First-principles data

[harmonic transition-state theory on optB88-vdW//rev-vdW-DF2] the reaction SiF2I2* → SiF2I* + I* on Ni-terminated δ-Ni2Si(100) (axes b < a < c) (remark: the same calculation in rev-vdW-DF2 missed its lab check on barriers; a bond is so stretched that an adsorbate may be little more than its pieces): log10 of the backward rate constant in site⁻¹ s⁻¹ at 300 °C and unit coverages = -6.4
[harmonic transition-state theory on r2SCAN+rVV10//rev-vdW-DF2] the reaction SiH4* → SiH3* + H* on Si-terminated tetragonal MoSi2(112) precovered with 14.5 F per nm², 1.24 nm² cell (remark: the same calculation in rev-vdW-DF2 missed its lab check on clean surfaces' barriers; the surface itself rearranges; the layer rearranges into a higher form than its reference, and a lower one may exist; an adsorbed state may be short-lived; the layer has a lower arrangement that the search missed; the barrier may be too high, as the path starts above the reactants' lowest state; the saddle has no imaginary mode on a rigid slab; may include a further rebuilding of the surface): log10 of the backward rate constant in site⁻¹ s⁻¹ at 300 °C and unit coverages = 2.4
[harmonic transition-state theory on optB88-vdW//rev-vdW-DF2] *Si2H6 → *SiH3SiH2 + *H on Mo(110) predosed with oxygen to 8.0 atoms nm⁻², surface cell area 1.12 nm² (remark: the same calculation in rev-vdW-DF2 missed its lab check on clean surfaces' barriers; the layer rearranges into a higher form than its reference, and a lower one may exist; an adsorbate has partly split): log10 of the backward rate constant in site⁻¹ s⁻¹ at 300 °C and unit coverages = 9.9
[harmonic transition-state theory on r2SCAN+rVV10//rev-vdW-DF2] SiBr3Cl* → SiBr3* + Cl* on the Si/Ti-terminated C54-TiSi2(131) surface (lattice parameters a < b < c) (remark: the same calculation in rev-vdW-DF2 missed its lab check on barriers; it probably has a faster way to split; only an estimate, as no saddle converged; a reactant or product has no intact minimum): log10 of the backward rate constant in site⁻¹ s⁻¹ at 300 °C and unit coverages = -11.9
[harmonic transition-state theory on r2SCAN+rVV10//rev-vdW-DF2] loss of one I atom from adsorbed TaI4 to the surface, forming TaI3* and I*, on Si-terminated TaSi2(10-12) (remark: the same calculation in rev-vdW-DF2 missed its lab check on barriers; the surface itself rearranges): log10 of the backward rate constant in site⁻¹ s⁻¹ at 300 °C and unit coverages = 6.4
[harmonic transition-state theory on rev-vdW-DF2] surface reaction AlH(CH3)2Cl* + Rh(CO)2* ⟶ Rh(CH3)(CO)2* + AlH(CH3)Cl* on the Al/Rh-terminated RhAl(110) slab (remark: this method missed its lab check on barriers; the barrier may be far too high, as the path may not begin at the reactant's lowest pose): log10 of the backward rate constant in site⁻¹ s⁻¹ at 300 °C and unit coverages = 3.0
[harmonic transition-state theory on RPBE//rev-vdW-DF2] reaction Ru(dmbd)(CO)3* + O* → Ru(CH3C(CH)C(CH2)CH3)(CO)3* + OH* on Ru(0001), dmbd: 2,3-dimethylbutadiene: log10 of the backward rate constant in site⁻¹ s⁻¹ at 300 °C and unit coverages = 0.3
[harmonic transition-state theory on RPBE//rev-vdW-DF2] SiBrCl3* → SiBrCl2* + Cl* on Si-terminated TiSi(210) (b < c < a): log10 of the backward rate constant in site⁻¹ s⁻¹ at 300 °C and unit coverages = -4.2, log10 of the reactive sticking coefficient at 300 °C = -11.0
[harmonic transition-state theory on RPBE//rev-vdW-DF2] Si3H8* → SiH3SiHSiH3* + H* on the Si-terminated tetragonal WSi2(112) surface: log10 of the backward rate constant in site⁻¹ s⁻¹ at 300 °C and unit coverages = -2.1, log10 of the reactive sticking coefficient at 300 °C = -10.3
[harmonic transition-state theory on optB88-vdW//rev-vdW-DF2] the reaction Al(CH3)3Cl* + WCl4* → Al(CH3)2Cl* + W(CH3)Cl4* on W(110) (remark: the same calculation in rev-vdW-DF2 missed its lab check on barriers; the barrier may be far too high, as the path may not begin at the reactant's lowest pose; the path may not begin at the reactant's pose; only an estimate, as no saddle converged): log10 of the backward rate constant in site⁻¹ s⁻¹ at 300 °C and unit coverages = 2.9
[harmonic transition-state theory on rev-vdW-DF2] surface dissociation step SiH2CH2CHCH2* + * → SiHCH2CHCH2* + H* on Co/Si-terminated CoSi2(110) (remark: this method missed its lab check on barriers; the surface itself rearranges): log10 of the backward rate constant in site⁻¹ s⁻¹ at 300 °C and unit coverages = 10.9
[harmonic transition-state theory on RPBE//rev-vdW-DF2] dissociation of SiIN(C(CH3)(NCH3))(CH3)* into Me-amd* and SiI* on Co/Si-terminated CoSi(100), Me-amd: N,N'-dimethylacetamidinate (remark: close to its periodic image, so may depend on the cell's size): log10 of the backward rate constant in site⁻¹ s⁻¹ at 300 °C and unit coverages = 4.5
[harmonic transition-state theory on r2SCAN+rVV10//rev-vdW-DF2] CHCCHC_ads → CHCCC_ads + H_ads on aluminum-terminated theta-phase CuAl2(001) (remark: the same calculation in rev-vdW-DF2 missed its lab check on barriers): log10 of the backward rate constant in site⁻¹ s⁻¹ at 300 °C and unit coverages = 3.8
[harmonic transition-state theory on RPBE//rev-vdW-DF2] the reaction Al(CH3)3* + RhCl(CO)2* → Al(CH3)3Cl* + Rh(CO)2* on Rh(111) (remark: a pose with a barely broken bond is lower; only an estimate, as no saddle converged): log10 of the backward rate constant in site⁻¹ s⁻¹ at 300 °C and unit coverages = 9.2
[harmonic transition-state theory on RPBE//rev-vdW-DF2] Mo(HF)(NH)F5* dissociation to Mo(NH)F5* + HF* on β-Mo2N(001) (Mo/N termination) (remark: only an estimate, as no saddle converged): log10 of the backward rate constant in site⁻¹ s⁻¹ at 300 °C and unit coverages = 10.5
[harmonic transition-state theory on optB88-vdW//rev-vdW-DF2] surface reaction NiCl2* + SiH3* ⟶ NiCl* + SiH3Cl* on the Ni/Si-terminated NiSi(111) slab (remark: the same calculation in rev-vdW-DF2 missed its lab check on barriers; further bonds break past the saddle): log10 of the backward rate constant in site⁻¹ s⁻¹ at 300 °C and unit coverages = 12.8
[harmonic transition-state theory on rev-vdW-DF2] loss of one Cl atom from adsorbed Al(CH3)2BrCl to the surface, forming Al(CH3)2Br* and Cl*, on Al-terminated Al3Ti(110) (remark: this method missed its lab check on barriers; an adsorbate has partly split; the path may rise further; only an estimate, as no saddle converged; further bonds break past the saddle): log10 of the backward rate constant in site⁻¹ s⁻¹ at 300 °C and unit coverages = 8.0
[harmonic transition-state theory on RPBE//rev-vdW-DF2] surface step NiCl2* + SiCl3* → NiCl* + SiCl4* on the silicon-terminated (111) face of NiSi2 (remark: only an estimate, as no saddle converged; further bonds break past the saddle): log10 of the backward rate constant in site⁻¹ s⁻¹ at 300 °C and unit coverages = 3.0
[harmonic transition-state theory on r2SCAN+rVV10//rev-vdW-DF2] the reaction SiH3SiH2* → SiH3* + SiH2* on Ru/Si-terminated CsCl-type RuSi(110) (remark: the same calculation in rev-vdW-DF2 missed its lab check on barriers): log10 of the backward rate constant in site⁻¹ s⁻¹ at 300 °C and unit coverages = 7.1
[harmonic transition-state theory on optB88-vdW//rev-vdW-DF2] reaction AlH(acac)* → Al(acac)* + H* on Ni(111), acac: acetylacetonate (remark: the same calculation in rev-vdW-DF2 missed its lab check on barriers): log10 of the backward rate constant in site⁻¹ s⁻¹ at 300 °C and unit coverages = 11.8
[harmonic transition-state theory on r2SCAN+rVV10//rev-vdW-DF2] TaCl5(ad) + Al(N(CH3)2)3(ad) → TaCl4(ad) + Al(N(CH3)2)3Cl(ad) on Al3Ta(110) (Al-terminated) (remark: the same calculation in rev-vdW-DF2 missed its lab check on barriers; the program warned about an electronic state): log10 of the backward rate constant in site⁻¹ s⁻¹ at 300 °C and unit coverages = -2.3
[harmonic transition-state theory on optB88-vdW//rev-vdW-DF2] the reaction CH2C* → CH2* + C* on Al/Co-terminated CoAl(110) (remark: the same calculation in rev-vdW-DF2 missed its lab check on barriers; a lower minimum than the products' lies just after the saddle): log10 of the backward rate constant in site⁻¹ s⁻¹ at 300 °C and unit coverages = 2.0